We ran r2SCAN with spin–orbit coupling on holes in Ag2CdSnSe3S (Cm) (remark: The undoped crystal's own electrons and holes change the coefficient by 10 μV/K or more up to 10¹⁹ per cm³ at 600 K and up to 10²⁰ at 900 K, and the second set's often at heavier doping and lower temperature too. Those values, of which some even have their sign reversed, hang on the gap, and on giving electrons and holes the same relaxation time. r2SCAN usually makes a gap too narrow. HSE06 gives these bands a gap of 0.81 eV) and found that its S at carrier concentration 1e+18 cm⁻³ and T = 300 K is 472 μV/K, its S at carrier concentration 1e+19 cm⁻³ and T = 300 K is 287 μV/K, its S at carrier concentration 1e+20 cm⁻³ and T = 300 K is 144 μV/K and its S at carrier concentration 1e+21 cm⁻³ and T = 300 K is 73 μV/K. We ran r2SCAN with spin–orbit coupling on conduction-band electrons in GaTaO4 (C2/m, no. 12) and found that its S at carrier concentration 1e+18 cm⁻³ and T = 300 K is -670 μV/K, its S at carrier concentration 1e+19 cm⁻³ and T = 300 K is -472 μV/K, its S at carrier concentration 1e+20 cm⁻³ and T = 300 K is -274 μV/K and its S at carrier concentration 1e+21 cm⁻³ and T = 300 K is -94 μV/K. When conduction-band electrons in CuMgVO4 (Cmcm, no. 63) is calculated with r2SCAN with spin–orbit coupling (remark: The undoped crystal's own electrons and holes change the coefficient by 10 μV/K or more up to 10¹⁸ per cm³ at 900 K, and the second set's often at heavier doping and lower temperature too. Those values hang on the gap, and on giving electrons and holes the same relaxation time. r2SCAN usually makes a gap too narrow. HSE06 gives these bands a gap of 2.62 eV; The electrons are so heavy that they may hop rather than move in bands, which the calculation assumes), the S at carrier concentration 1e+18 cm⁻³ and T = 300 K is -744 μV/K, the S at carrier concentration 1e+19 cm⁻³ and T = 300 K is -546 μV/K, the S at carrier concentration 1e+20 cm⁻³ and T = 300 K is -350 μV/K and the S at carrier concentration 1e+21 cm⁻³ and T = 300 K is -166 μV/K. We ran HSE06 with spin–orbit coupling on p-type conduction in γ-Sn3N4 and found that its S at carrier concentration 1e+18 cm⁻³ and T = 300 K is 828 μV/K, its S at carrier concentration 1e+19 cm⁻³ and T = 300 K is 630 μV/K, its S at carrier concentration 1e+20 cm⁻³ and T = 300 K is 432 μV/K and its S at carrier concentration 1e+21 cm⁻³ and T = 300 K is 235 μV/K. We ran HSE06 with spin–orbit coupling on holes in Y2O2(O2) (C2/m) and found that its S at carrier concentration 1e+18 cm⁻³ and T = 300 K is 710 μV/K, its S at carrier concentration 1e+19 cm⁻³ and T = 300 K is 512 μV/K, its S at carrier concentration 1e+20 cm⁻³ and T = 300 K is 317 μV/K and its S at carrier concentration 1e+21 cm⁻³ and T = 300 K is 142 μV/K. We ran r2SCAN with spin–orbit coupling on holes in K3(CO3)F (R-3c) (remark: The holes are so heavy that they may hop rather than move in bands, which the calculation assumes) and found that its S at carrier concentration 1e+18 cm⁻³ and T = 300 K is 710 μV/K, its S at carrier concentration 1e+19 cm⁻³ and T = 300 K is 511 μV/K, its S at carrier concentration 1e+20 cm⁻³ and T = 300 K is 314 μV/K and its S at carrier concentration 1e+21 cm⁻³ and T = 300 K is 126 μV/K. When conduction-band electrons in double perovskite NaCa2IO6 is calculated with HSE06 with spin–orbit coupling, the S at carrier concentration 1e+18 cm⁻³ and T = 300 K is -440 μV/K, the S at carrier concentration 1e+19 cm⁻³ and T = 300 K is -246 μV/K, the S at carrier concentration 1e+20 cm⁻³ and T = 300 K is -89 μV/K and the S at carrier concentration 1e+21 cm⁻³ and T = 300 K is -21 μV/K. When holes in BiRhSe (P213) is calculated with HSE06 with spin–orbit coupling, the S at carrier concentration 1e+18 cm⁻³ and T = 300 K is 509 μV/K, the S at carrier concentration 1e+19 cm⁻³ and T = 300 K is 313 μV/K, the S at carrier concentration 1e+20 cm⁻³ and T = 300 K is 137 μV/K and the S at carrier concentration 1e+21 cm⁻³ and T = 300 K is 48 μV/K. When p-type conduction in Dion–Jacobson layered perovskite RbCa2Nb3O10 is calculated with HSE06 with spin–orbit coupling, the S at carrier concentration 1e+18 cm⁻³ and T = 300 K is 746 μV/K, the S at carrier concentration 1e+19 cm⁻³ and T = 300 K is 547 μV/K, the S at carrier concentration 1e+20 cm⁻³ and T = 300 K is 349 μV/K and the S at carrier concentration 1e+21 cm⁻³ and T = 300 K is 150 μV/K. When p-type conduction in BaTe2 (I4/mcm, no. 140) is calculated with r2SCAN with spin–orbit coupling (remark: The undoped crystal's own electrons and holes change the coefficient by 10 μV/K or more up to 10¹⁸ per cm³ at 600 K and up to 10¹⁹ at 900 K, and the second set's often at heavier doping and lower temperature too. Those values hang on the gap, and on giving electrons and holes the same relaxation time. r2SCAN usually makes a gap too narrow. HSE06 gives these bands a gap of 1.06 eV), the S at carrier concentration 1e+18 cm⁻³ and T = 300 K is 417 μV/K, the S at carrier concentration 1e+19 cm⁻³ and T = 300 K is 226 μV/K, the S at carrier concentration 1e+20 cm⁻³ and T = 300 K is 78 μV/K and the S at carrier concentration 1e+21 cm⁻³ and T = 300 K is 25 μV/K. When conduction-band electrons in cation-ordered wurtzite Zn3WN4 is calculated with HSE06 with spin–orbit coupling, the S at carrier concentration 1e+18 cm⁻³ and T = 300 K is -612 μV/K, the S at carrier concentration 1e+19 cm⁻³ and T = 300 K is -418 μV/K, the S at carrier concentration 1e+20 cm⁻³ and T = 300 K is -244 μV/K and the S at carrier concentration 1e+21 cm⁻³ and T = 300 K is -110 μV/K. We ran HSE06 with spin–orbit coupling on holes in Ag2CuPO4 (P1) and found that its S at carrier concentration 1e+18 cm⁻³ and T = 300 K is 662 μV/K, its S at carrier concentration 1e+19 cm⁻³ and T = 300 K is 464 μV/K, its S at carrier concentration 1e+20 cm⁻³ and T = 300 K is 272 μV/K and its S at carrier concentration 1e+21 cm⁻³ and T = 300 K is 107 μV/K. We ran r2SCAN with spin–orbit coupling on conduction-band electrons in Y3In3ZrSe8 (R-3m, no. 166) (remark: The undoped crystal's own electrons and holes change the coefficient by 10 μV/K or more up to 10¹⁸ per cm³ at 300 K, up to 10¹⁹ at 600 K and up to 10²⁰ at 900 K, and the second set's often at heavier doping and lower temperature too. Those values, of which some even have their sign reversed, hang on the gap, and on giving electrons and holes the same relaxation time. r2SCAN usually makes a gap too narrow. HSE06 gives these bands a gap of 0.48 eV) and found that its S at carrier concentration 1e+18 cm⁻³ and T = 300 K is -398 μV/K, its S at carrier concentration 1e+19 cm⁻³ and T = 300 K is -318 μV/K, its S at carrier concentration 1e+20 cm⁻³ and T = 300 K is -133 μV/K and its S at carrier concentration 1e+21 cm⁻³ and T = 300 K is -41 μV/K. We ran HSE06 with spin–orbit coupling on p-type conduction in SrCuSbTe3 (P2_1/m, no. 11) and found that its S at carrier concentration 1e+18 cm⁻³ and T = 300 K is 601 μV/K, its S at carrier concentration 1e+19 cm⁻³ and T = 300 K is 403 μV/K, its S at carrier concentration 1e+20 cm⁻³ and T = 300 K is 202 μV/K and its S at carrier concentration 1e+21 cm⁻³ and T = 300 K is 16 μV/K. When p-type conduction in K4SiO4 (P2_1/c, no. 14) is calculated with r2SCAN with spin–orbit coupling (remark: The holes are so heavy that they may hop rather than move in bands, which the calculation assumes), the S at carrier concentration 1e+18 cm⁻³ and T = 300 K is 775 μV/K, the S at carrier concentration 1e+19 cm⁻³ and T = 300 K is 576 μV/K, the S at carrier concentration 1e+20 cm⁻³ and T = 300 K is 377 μV/K and the S at carrier concentration 1e+21 cm⁻³ and T = 300 K is 176 μV/K. When p-type conduction in AgAl3As2Te2 (P-4m2, no. 115) is calculated with r2SCAN with spin–orbit coupling (remark: The undoped crystal's own electrons and holes change the coefficient by 10 μV/K or more up to 10¹⁸ per cm³ at 900 K, and the second set's often at heavier doping and lower temperature too. Those values hang on the gap, and on giving electrons and holes the same relaxation time. r2SCAN usually makes a gap too narrow. HSE06 gives these bands a gap of 1.46 eV), the S at carrier concentration 1e+18 cm⁻³ and T = 300 K is 655 μV/K, the S at carrier concentration 1e+19 cm⁻³ and T = 300 K is 458 μV/K, the S at carrier concentration 1e+20 cm⁻³ and T = 300 K is 263 μV/K and the S at carrier concentration 1e+21 cm⁻³ and T = 300 K is 79 μV/K. When p-type conduction in LiBaPO4 (P31c, no. 159) is calculated with r2SCAN with spin–orbit coupling, the S at carrier concentration 1e+18 cm⁻³ and T = 300 K is 676 μV/K, the S at carrier concentration 1e+19 cm⁻³ and T = 300 K is 478 μV/K, the S at carrier concentration 1e+20 cm⁻³ and T = 300 K is 288 μV/K and the S at carrier concentration 1e+21 cm⁻³ and T = 300 K is 128 μV/K. When p-type conduction in pyrite-type ZnSe2 is calculated with r2SCAN with spin–orbit coupling (remark: The undoped crystal's own electrons and holes change the coefficient by 10 μV/K or more up to 10¹⁸ per cm³ at 900 K, and the second set's often at heavier doping and lower temperature too. Those values hang on the gap, and on giving electrons and holes the same relaxation time. r2SCAN usually makes a gap too narrow. HSE06 gives these bands a gap of 1.64 eV), the S at carrier concentration 1e+18 cm⁻³ and T = 300 K is 539 μV/K, the S at carrier concentration 1e+19 cm⁻³ and T = 300 K is 343 μV/K, the S at carrier concentration 1e+20 cm⁻³ and T = 300 K is 159 μV/K and the S at carrier concentration 1e+21 cm⁻³ and T = 300 K is 43 μV/K. We ran r2SCAN with spin–orbit coupling on p-type conduction in stannite Cu2ZnSiTe4 (I-42m, no. 121) (remark: The undoped crystal's own electrons and holes change the coefficient by 10 μV/K or more up to 10¹⁹ per cm³ at 600 K and up to 10¹⁹ at 900 K, and the second set's often at heavier doping and lower temperature too. Those values, of which some even have their sign reversed, hang on the gap, and on giving electrons and holes the same relaxation time. r2SCAN usually makes a gap too narrow. HSE06 gives these bands a gap of 0.84 eV) and found that its S at carrier concentration 1e+18 cm⁻³ and T = 300 K is 417 μV/K, its S at carrier concentration 1e+19 cm⁻³ and T = 300 K is 235 μV/K, its S at carrier concentration 1e+20 cm⁻³ and T = 300 K is 93 μV/K and its S at carrier concentration 1e+21 cm⁻³ and T = 300 K is 35 μV/K. We ran r2SCAN with spin–orbit coupling on p-type conduction in Rb4Mg3H10 (Cmce, no. 64) and found that its S at carrier concentration 1e+18 cm⁻³ and T = 300 K is 637 μV/K, its S at carrier concentration 1e+19 cm⁻³ and T = 300 K is 440 μV/K, its S at carrier concentration 1e+20 cm⁻³ and T = 300 K is 249 μV/K and its S at carrier concentration 1e+21 cm⁻³ and T = 300 K is 99 μV/K. When electrons in BaAgAuSiTe4 (C2) is calculated with HSE06 with spin–orbit coupling, the S at carrier concentration 1e+18 cm⁻³ and T = 300 K is -435 μV/K, the S at carrier concentration 1e+19 cm⁻³ and T = 300 K is -240 μV/K and the S at carrier concentration 1e+20 cm⁻³ and T = 300 K is -68 μV/K. We ran HSE06 with spin–orbit coupling on holes in Mo3Al8 (C2/m) and found that its S at carrier concentration 1e+18 cm⁻³ and T = 300 K is 167 μV/K, its S at carrier concentration 1e+19 cm⁻³ and T = 300 K is 344 μV/K, its S at carrier concentration 1e+20 cm⁻³ and T = 300 K is 170 μV/K and its S at carrier concentration 1e+21 cm⁻³ and T = 300 K is 63 μV/K. We ran HSE06 with spin–orbit coupling on conduction-band electrons in ordered Hg0.5Zn0.5Te (Cm, no. 8) and found that its S at carrier concentration 1e+18 cm⁻³ and T = 300 K is -159 μV/K and its S at carrier concentration 1e+19 cm⁻³ and T = 300 K is -49 μV/K. When p-type conduction in bowieite (Rh2S3) is calculated with HSE06 with spin–orbit coupling, the S at carrier concentration 1e+18 cm⁻³ and T = 300 K is 433 μV/K, the S at carrier concentration 1e+19 cm⁻³ and T = 300 K is 240 μV/K, the S at carrier concentration 1e+20 cm⁻³ and T = 300 K is 90 μV/K and the S at carrier concentration 1e+21 cm⁻³ and T = 300 K is 57 μV/K.